First-principles data

formula  system  functional  remark  result
solid Sn3(Me)6S3  molecular crystal, space group P43212, 4 formula units per primitive cell  PBE0-D4//rev-vdW-DF2  the same calculation in rev-vdW-DF2 missed its lab check on differences between like compounds; melting and decomposition are ignored; this method overstates metal-organics' vapor pressures, on average over tenfold  vapour pressure at 25 °C expressed as log₁₀(p/Pa) -2.8; vapour pressure at 75 °C expressed as log₁₀(p/Pa) 0.1; vapour pressure at 125 °C expressed as log₁₀(p/Pa) 2.3; vapour pressure at 175 °C expressed as log₁₀(p/Pa) 3.9; subl. temp. (VP = 1 mmHg) 394 K
solid Ag4(C10H17N2)4 (C10H17N2 has SMILES CC1(C)CC2CC(C)(C)[N-]C2=N1)  molecular crystal, space group Fddd, 2 formula units per primitive cell, an ordered model of a disordered crystal  rev-vdW-DF2  this method missed its lab check on differences between like compounds; melting and decomposition are ignored; this method overstates metal-organics' vapor pressures, on average over tenfold; this functional's sublimation energies depend on the pseudopotentials  vapour pressure at 25 °C expressed as log₁₀(p/Pa) -17.0; vapour pressure at 275 °C expressed as log₁₀(p/Pa) 0.2; vapour pressure at 325 °C expressed as log₁₀(p/Pa) 1.9; vapour pressure at 375 °C expressed as log₁₀(p/Pa) 3.4; subl. temp. (VP = 1 mmHg) 604 K
solid Cd(diglyme)(hfac)2  molecular solid, space group: P-1, formula units per primitive cell: 4  rev-vdW-DF2  this method missed its lab check on differences between like compounds; melting and decomposition are ignored; this method overstates metal-organics' vapor pressures, on average over tenfold; this functional's sublimation energies depend on the pseudopotentials  vapour pressure at 25 °C expressed as log₁₀(p/Pa) -3.2; vapour pressure at 75 °C expressed as log₁₀(p/Pa) 0.1; vapour pressure at 125 °C expressed as log₁₀(p/Pa) 2.6; vapour pressure at 175 °C expressed as log₁₀(p/Pa) 4.5; subl. temp. (VP = 1 mmHg) 388 K
solid Cr(C7H5F3)(C7H5N) (C7H5F3 has SMILES FC(F)(F)c1ccccc1, C7H5N has SMILES N#Cc1ccccc1)  molecular solid, space group: P21/c, formula units per primitive cell: 4  rev-vdW-DF2  this method missed its lab check on differences between like compounds; melting and decomposition are ignored; this method overstates metal-organics' vapor pressures, on average over tenfold; this functional's sublimation energies depend on the pseudopotentials  vapour pressure at 25 °C expressed as log₁₀(p/Pa) -2.9; vapour pressure at 75 °C expressed as log₁₀(p/Pa) -0.2; vapour pressure at 125 °C expressed as log₁₀(p/Pa) 1.9; vapour pressure at 175 °C expressed as log₁₀(p/Pa) 3.4; subl. temp. (VP = 1 mmHg) 406 K
solid Zn4(C5H9O2)4(Et)4 (C5H9O2 has SMILES [O-]CC1CCCO1)  molecular solid, space group: I41/a, formula units per primitive cell: 2  r2SCAN-D4//rev-vdW-DF2  the same calculation in rev-vdW-DF2 missed its lab check on differences between like compounds; melting and decomposition are ignored; this method overstates metal-organics' vapor pressures, on average over tenfold  vapour pressure at 25 °C expressed as log₁₀(p/Pa) -8.1; vapour pressure at 175 °C expressed as log₁₀(p/Pa) 0.7; vapour pressure at 225 °C expressed as log₁₀(p/Pa) 2.6; vapour pressure at 275 °C expressed as log₁₀(p/Pa) 4.2; subl. temp. (VP = 1 mmHg) 484 K
solid Os(C9H12)(acac)2 (C9H12 has SMILES C1=CC2CC=CC(C1)C2)  molecular crystal, SG P-1, 2 f.u./primitive cell, hypothetical packing modeled on the Ru analog  rev-vdW-DF2  this method missed its lab check on differences between like compounds; melting and decomposition are ignored; this method overstates metal-organics' vapor pressures, on average over tenfold; this functional's sublimation energies depend on the pseudopotentials  vapour pressure at 25 °C expressed as log₁₀(p/Pa) -5.4; vapour pressure at 125 °C expressed as log₁₀(p/Pa) 0.4; vapour pressure at 175 °C expressed as log₁₀(p/Pa) 2.3; vapour pressure at 225 °C expressed as log₁₀(p/Pa) 3.9; subl. temp. (VP = 1 mmHg) 442 K
solid Al2(C4H11OSi)2(CH2SiMe3)4 (C4H11OSi has SMILES C[Si](C)(C)C[O-], CH2SiMe3 has SMILES C[Si](C)(C)[CH2-])  molecular crystal, SG P-1, 2 f.u./primitive cell, hypothetical packing modeled on the Ga analog  r2SCAN+rVV10//rev-vdW-DF2  the same calculation in rev-vdW-DF2 missed its lab check on differences between like compounds; melting and decomposition are ignored  vapour pressure at 25 °C expressed as log₁₀(p/Pa) -7.4; vapour pressure at 150 °C expressed as log₁₀(p/Pa) 0.8; vapour pressure at 200 °C expressed as log₁₀(p/Pa) 2.8; vapour pressure at 250 °C expressed as log₁₀(p/Pa) 4.5; subl. temp. (VP = 1 mmHg) 455 K
solid Ag(C10H10F7O2)(PEt3) (C10H10F7O2 has SMILES CC(C)(C)C(=O)C=C([O-])C(F)(F)C(F)(F)C(F)(F)F)  molecular crystal, space group Pbcn, 8 formula units per primitive cell  r2SCAN+rVV10//rev-vdW-DF2  the same calculation in rev-vdW-DF2 missed its lab check on differences between like compounds; melting and decomposition are ignored; a very soft mode may overstate the entropy and pressure  vapour pressure at 150 °C expressed as log₁₀(p/Pa) 0.0
solid Fe(C6H4N)(C5H5) (C6H4N has SMILES [N-]=C=C1C=CC=C1)  molecular crystal, space group P212121, 4 formula units per primitive cell  PBE0-D4//rev-vdW-DF2  the same calculation in rev-vdW-DF2 missed its lab check on differences between like compounds; melting and decomposition are ignored; this method overstates metal-organics' vapor pressures, on average over tenfold  vapour pressure at 25 °C expressed as log₁₀(p/Pa) 0.2; vapour pressure at 50 °C expressed as log₁₀(p/Pa) 1.4; vapour pressure at 100 °C expressed as log₁₀(p/Pa) 3.3; vapour pressure at 150 °C expressed as log₁₀(p/Pa) 4.7; subl. temp. (VP = 1 mmHg) 341 K
solid Ga(C5H7O3)3 (C5H7O3 has SMILES COC(=O)C=C(C)[O-])  molecular crystal, SG P-1, 2 f.u./primitive cell, hypothetical packing modeled on the Al analog  PBE0-D4//rev-vdW-DF2  the same calculation in rev-vdW-DF2 missed its lab check on differences between like compounds; melting and decomposition are ignored; this method overstates metal-organics' vapor pressures, on average over tenfold; a very soft mode may overstate the entropy and pressure  vapour pressure at 25 °C expressed as log₁₀(p/Pa) -2.1; vapour pressure at 75 °C expressed as log₁₀(p/Pa) 1.1; vapour pressure at 125 °C expressed as log₁₀(p/Pa) 3.5; vapour pressure at 175 °C expressed as log₁₀(p/Pa) 5.3; subl. temp. (VP = 1 mmHg) 368 K
solid Tl(C12H28NP2S2) (C12H28NP2S2 has SMILES CC(C)P(=S)(N=P([S-])(C(C)C)C(C)C)C(C)C)  molecular solid, space group: P-1, formula units per primitive cell: 2  r2SCAN+rVV10//rev-vdW-DF2  the same calculation in rev-vdW-DF2 missed its lab check on differences between like compounds; melting and decomposition are ignored; the crystal's vibrations may need more k-points  vapour pressure at 25 °C expressed as log₁₀(p/Pa) -8.8; vapour pressure at 150 °C expressed as log₁₀(p/Pa) -0.9; vapour pressure at 200 °C expressed as log₁₀(p/Pa) 1.1; vapour pressure at 250 °C expressed as log₁₀(p/Pa) 2.6; subl. temp. (VP = 1 mmHg) 506 K
solid In2(mmp)2(Me)4  molecular crystal, space group P21/c, 2 formula units per primitive cell  r2SCAN-D4//rev-vdW-DF2  the same calculation in rev-vdW-DF2 missed its lab check on differences between like compounds; melting and decomposition are ignored; this method overstates metal-organics' vapor pressures, on average over tenfold  vapour pressure at 25 °C expressed as log₁₀(p/Pa) -1.0; vapour pressure at 75 °C expressed as log₁₀(p/Pa) 1.7; vapour pressure at 125 °C expressed as log₁₀(p/Pa) 3.7; vapour pressure at 175 °C expressed as log₁₀(p/Pa) 5.2; subl. temp. (VP = 1 mmHg) 358 K
solid Pd(C8H5F3NO)2 (C8H5F3NO has SMILES [O-]C(=Cc1ccccn1)C(F)(F)F)  molecular crystal, space group P-1, 2 formula units per primitive cell  r2SCAN-D4//rev-vdW-DF2  the same calculation in rev-vdW-DF2 missed its lab check on differences between like compounds; melting and decomposition are ignored; this method overstates metal-organics' vapor pressures, on average over tenfold; a very soft mode may overstate the entropy and pressure  vapour pressure at 25 °C expressed as log₁₀(p/Pa) -6.8; vapour pressure at 150 °C expressed as log₁₀(p/Pa) 0.5; vapour pressure at 200 °C expressed as log₁₀(p/Pa) 2.4; vapour pressure at 250 °C expressed as log₁₀(p/Pa) 3.9; subl. temp. (VP = 1 mmHg) 465 K
solid vanadium acetylacetonate (V(acac)3)  molecular crystal, space group P21/c  rev-vdW-DF2  this method missed its lab check on differences between like compounds; melting and decomposition are ignored; this method overstates metal-organics' vapor pressures, on average over tenfold; the crystal's vibrations may need more k-points; this functional's sublimation energies depend on the pseudopotentials  vapour pressure at 25 °C expressed as log₁₀(p/Pa) -4.3; vapour pressure at 100 °C expressed as log₁₀(p/Pa) 0.4; vapour pressure at 150 °C expressed as log₁₀(p/Pa) 2.6; vapour pressure at 200 °C expressed as log₁₀(p/Pa) 4.3; subl. temp. (VP = 1 mmHg) 411 K